Within rev-vdW-DF2, the reaction Hf(NH2)Br* → Hf(NH)Br* + H* on Hf/N-terminated HfN(100) (remark: the program warned about an electronic state; the barrier may be too low, as DFT didn't follow the whole path) is found to have a nitrogen-hydrogen distance in the activated complex (bond being broken) of 1.41 Å, a ν‡ (magnitude of the imaginary frequency, fixed slab) of 1315 cm-1, a q_Bader(ads) at the TS of -0.42 e and a ZPE difference between transition state and initial state of -0.16 eV.
Within rev-vdW-DF2, the reaction NH2* + O* → NH* + OH* on Si-terminated NiSi2(111) is found to have a nitrogen-hydrogen distance in the activated complex (bond being broken) of 1.29 Å, a H-O separation at the saddle point for the nascent bond of 1.24 Å, a ν‡ (magnitude of the imaginary frequency, fixed slab) of 1113 cm-1, a q_Bader(ads) at the TS of -2.00 e and a ZPE difference between transition state and initial state of -0.08 eV.
the reaction CH2C(NH)NH2* → CH2C(N)NH2* + H* on Ni/Si-terminated NiSi(111) was studied in rev-vdW-DF2, where its nitrogen-hydrogen distance in the activated complex (bond being broken) equals 1.56 Å, its ν‡ (magnitude of the imaginary frequency, fixed slab) equals 1058 cm-1, its q_Bader(ads) at the TS equals -1.36 e and its ZPE difference between transition state and initial state equals -0.21 eV.
the reaction Mo(NH2)F2* → Mo(HF)(NH)F* on Mo/N-terminated β-Mo2N(001) was studied in rev-vdW-DF2, where its nitrogen-hydrogen distance in the activated complex (bond being broken) equals 1.60 Å, its F-H separation at the saddle point for the nascent bond equals 1.02 Å, its ν‡ (magnitude of the imaginary frequency, fixed slab) equals 92 cm-1, its q_Bader(ads) at the TS equals -0.71 e and its ZPE difference between transition state and initial state equals -0.13 eV.
CH2NH2_ads → CH2NH_ads + H_ads on aluminum-terminated RuAl(100) was studied in rev-vdW-DF2, where its nitrogen-hydrogen distance in the activated complex (bond being broken) equals 1.47 Å, its ν‡ (magnitude of the imaginary frequency, fixed slab) equals 1254 cm-1, its q_Bader(ads) at the TS equals -1.37 e and its ZPE difference between transition state and initial state equals -0.22 eV.
Within rev-vdW-DF2, NH2* → NH* + H* on the Si/Ti-terminated C54-TiSi2(131) surface (lattice parameters a < b < c) is found to have a nitrogen-hydrogen distance in the activated complex (bond being broken) of 1.41 Å, a ν‡ (magnitude of the imaginary frequency, fixed slab) of 1310 cm-1, a q_Bader(ads) at the TS of -1.12 e and a ZPE difference between transition state and initial state of -0.18 eV.
the reaction HMe-amd* → Me-amd* + H* on Cu(111) (HMe-amd: N,N'-dimethylacetamidine, Me-amd: N,N'-dimethylacetamidinate) was studied in rev-vdW-DF2, where its nitrogen-hydrogen distance in the activated complex (bond being broken) equals 1.51 Å, its ν‡ (magnitude of the imaginary frequency, fixed slab) equals 1122 cm-1, its q_Bader(ads) at the TS equals -0.34 e and its ZPE difference between transition state and initial state equals -0.20 eV.
Within rev-vdW-DF2, the formation of Ta(HCl)(NH)Cl3* from Ta(NH2)Cl4* on the N-terminated (10-11) facet of ε-phase TaN (remark: the barrier may be far too high, as the path may not begin at the reactant's lowest pose) is found to have a nitrogen-hydrogen distance in the activated complex (bond being broken) of 1.51 Å, a Cl-H separation at the saddle point for the nascent bond of 1.45 Å, a ν‡ (magnitude of the imaginary frequency, fixed slab) of 552 cm-1, a q_Bader(ads) at the TS of -1.08 e and a ZPE difference between transition state and initial state of -0.17 eV.
Within rev-vdW-DF2, the reaction CHNH2* → CHNH* + H* on Si-terminated tetragonal WSi2(112) is found to have a nitrogen-hydrogen distance in the activated complex (bond being broken) of 1.45 Å, a ν‡ (magnitude of the imaginary frequency, fixed slab) of 1234 cm-1, a q_Bader(ads) at the TS of -0.53 e and a ZPE difference between transition state and initial state of -0.20 eV.
N(CH3)2* + NH3* -> HN(CH3)2* + NH2* on N/Ti-terminated TiN (100) was studied in rev-vdW-DF2, where its nitrogen-hydrogen distance in the activated complex (bond being broken) equals 1.31 Å, its N-H separation at the saddle point for the nascent bond equals 1.30 Å, its ν‡ (magnitude of the imaginary frequency, fixed slab) equals 981 cm-1, its q_Bader(ads) at the TS equals -0.60 e and its ZPE difference between transition state and initial state equals -0.09 eV.
the loss of one H atom from adsorbed N2H4 to the Ir(111) surface, leaving NH2NH* and H*, at a NH precoverage of 7.8 per nm² (1.03 nm² of surface per periodic cell) was studied in rev-vdW-DF2, where its nitrogen-hydrogen distance in the activated complex (bond being broken) equals 1.70 Å, its ν‡ (magnitude of the imaginary frequency, fixed slab) equals 335 cm-1, its q_Bader(ads) at the TS equals -0.21 e and its ZPE difference between transition state and initial state equals -0.22 eV.
the dissociation of adsorbed CNH into adsorbed CN and H on Rh(111) was studied in rev-vdW-DF2, where its nitrogen-hydrogen distance in the activated complex (bond being broken) equals 1.37 Å, its ν‡ (magnitude of the imaginary frequency, fixed slab) equals 1127 cm-1, its q_Bader(ads) at the TS equals -0.39 e and its ZPE difference between transition state and initial state equals -0.19 eV.
Within rev-vdW-DF2, NH2(ads) → NH(ads) + H(ads) on MoSi2(112) (tetragonal, Si termination, N precoverage 9.7 nm⁻²) (1.24 nm² of surface per periodic cell) (remark: the layer has a lower arrangement that the search missed; the barrier may be too high, as the path starts above the reactants' lowest state; the surface itself rearranges; may include a further rebuilding of the surface; the barrier may be too low, as DFT didn't follow the whole path) is found to have a nitrogen-hydrogen distance in the activated complex (bond being broken) of 1.57 Å, a ν‡ (magnitude of the imaginary frequency, fixed slab) of 485 cm-1, a q_Bader(ads) at the TS of -1.52 e and a ZPE difference between transition state and initial state of -0.14 eV.
Within rev-vdW-DF2, the dissociation of adsorbed CH2NH into adsorbed CH2N and H on Ru(0001) is found to have a nitrogen-hydrogen distance in the activated complex (bond being broken) of 1.35 Å, a ν‡ (magnitude of the imaginary frequency, fixed slab) of 1105 cm-1, a q_Bader(ads) at the TS of -0.50 e and a ZPE difference between transition state and initial state of -0.16 eV.
Within rev-vdW-DF2, the reaction NH2* → NH* + H* on Si-terminated ZrSi2(021) (axes c < a < b) is found to have a nitrogen-hydrogen distance in the activated complex (bond being broken) of 1.38 Å, a ν‡ (magnitude of the imaginary frequency, fixed slab) of 1315 cm-1, a q_Bader(ads) at the TS of -1.10 e and a ZPE difference between transition state and initial state of -0.18 eV.
Within rev-vdW-DF2, the dissociation of adsorbed CHNH2 into adsorbed CHNH and H on Co(0001) is found to have a nitrogen-hydrogen distance in the activated complex (bond being broken) of 1.36 Å, a ν‡ (magnitude of the imaginary frequency, fixed slab) of 1177 cm-1, a q_Bader(ads) at the TS of -0.46 e and a ZPE difference between transition state and initial state of -0.14 eV.
the elementary step NH(ads) → H(ads) + N(ads) on the Si-terminated (011) surface of MnP-type RhSi (axes b < a < c) was studied in rev-vdW-DF2, where its nitrogen-hydrogen distance in the activated complex (bond being broken) equals 1.70 Å, its ν‡ (magnitude of the imaginary frequency, fixed slab) equals 986 cm-1, its q_Bader(ads) at the TS equals -1.21 e and its ZPE difference between transition state and initial state equals -0.16 eV.
the reaction HiPr-amd* → iPr-amd* + H* on Al/Co-terminated CoAl(110) (HiPr-amd: N,N'-diisopropylacetamidine, iPr-amd: N,N'-diisopropylacetamidinate) was studied in rev-vdW-DF2, where its nitrogen-hydrogen distance in the activated complex (bond being broken) equals 1.35 Å, its ν‡ (magnitude of the imaginary frequency, fixed slab) equals 1020 cm-1, its q_Bader(ads) at the TS equals -1.02 e and its ZPE difference between transition state and initial state equals -0.16 eV.
Within rev-vdW-DF2, NH(ads) → H(ads) + N(ads) on γ-TiAl(110) (Al-terminated) is found to have a nitrogen-hydrogen distance in the activated complex (bond being broken) of 1.46 Å, a ν‡ (magnitude of the imaginary frequency, fixed slab) of 1328 cm-1, a q_Bader(ads) at the TS of -2.13 e and a ZPE difference between transition state and initial state of -0.17 eV.
Within rev-vdW-DF2, the dissociation of adsorbed CH3NHC into adsorbed CH3NC and H on Mo(110) is found to have a nitrogen-hydrogen distance in the activated complex (bond being broken) of 1.29 Å, a ν‡ (magnitude of the imaginary frequency, fixed slab) of 1121 cm-1, a q_Bader(ads) at the TS of -0.99 e and a ZPE difference between transition state and initial state of -0.20 eV.
the reaction NH3* + O* → NH2* + OH* on Al/Rh-terminated RhAl(110) was studied in rev-vdW-DF2, where its nitrogen-hydrogen distance in the activated complex (bond being broken) equals 1.40 Å, its H-O separation at the saddle point for the nascent bond equals 1.14 Å, its ν‡ (magnitude of the imaginary frequency, fixed slab) equals 508 cm-1, its q_Bader(ads) at the TS equals -1.44 e and its ZPE difference between transition state and initial state equals -0.14 eV.
Within rev-vdW-DF2, the reaction dmap* + N2H4* → Hdmap* + NH2NH* on Ni(111) (Hdmap: 1-dimethylamino-2-propanol, dmap: 1-dimethylamino-2-propoxide) (remark: the saddle is only one stage's, and another may be higher; DFT didn't follow the whole path) is found to have a nitrogen-hydrogen distance in the activated complex (bond being broken) of 1.35 Å, an O-H separation at the saddle point for the nascent bond of 1.15 Å, a ν‡ (magnitude of the imaginary frequency, fixed slab) of 364 cm-1, a q_Bader(ads) at the TS of -0.37 e and a ZPE difference between transition state and initial state of -0.16 eV.
the decomposition of the NH adsorbate to H and N adatoms on silicon-terminated Mo5Si3(110) was studied in rev-vdW-DF2, where its nitrogen-hydrogen distance in the activated complex (bond being broken) equals 1.52 Å, its ν‡ (magnitude of the imaginary frequency, fixed slab) equals 1254 cm-1, its q_Bader(ads) at the TS equals -1.47 e and its ZPE difference between transition state and initial state equals -0.17 eV.
the reaction NH3* + O* → NH2* + OH* on Si-terminated NbSi2(10-12) was studied in rev-vdW-DF2 (remark: the barrier may be too low, as DFT didn't follow the whole path), where its nitrogen-hydrogen distance in the activated complex (bond being broken) equals 1.40 Å, its H-O separation at the saddle point for the nascent bond equals 1.16 Å, its ν‡ (magnitude of the imaginary frequency, fixed slab) equals 621 cm-1, its q_Bader(ads) at the TS equals -1.53 e and its ZPE difference between transition state and initial state equals -0.13 eV.
Within rev-vdW-DF2, the decomposition of chemisorbed or physisorbed HN(CH3)2 to surface-bound N(CH3)2 and H on Al/Sc-terminated Al3Sc(111) is found to have a nitrogen-hydrogen distance in the activated complex (bond being broken) of 1.59 Å, a ν‡ (magnitude of the imaginary frequency, fixed slab) of 957 cm-1, a q_Bader(ads) at the TS of -0.80 e and a ZPE difference between transition state and initial state of -0.25 eV.
the formation of NH2* and HCl* from NH3* and Cl* on the Si-terminated (011) facet of PtSi (unit cell with b < a < c) was studied in rev-vdW-DF2, where its nitrogen-hydrogen distance in the activated complex (bond being broken) equals 2.54 Å, its H-Cl separation at the saddle point for the nascent bond equals 1.30 Å, its ν‡ (magnitude of the imaginary frequency, fixed slab) equals 263 cm-1, its q_Bader(ads) at the TS equals -0.76 e and its ZPE difference between transition state and initial state equals -0.20 eV.
Within rev-vdW-DF2, the surface step NH3* + Cl* → NH2* + HCl* on the Al/Ni-terminated (110) face of NiAl is found to have a nitrogen-hydrogen distance in the activated complex (bond being broken) of 1.60 Å, a H-Cl separation at the saddle point for the nascent bond of 1.44 Å, a ν‡ (magnitude of the imaginary frequency, fixed slab) of 311 cm-1, a q_Bader(ads) at the TS of -0.79 e and a ZPE difference between transition state and initial state of -0.17 eV.